- Nb3AlC [Cmcm], dilute Be solute: DFT (PBEsol) heat of solution of Be on Al's site 0.02 eV, heat of solution of Be on Al's site at saturation 0.29 eV, change of volume by one atom of Be on Al's site -5.6 Å³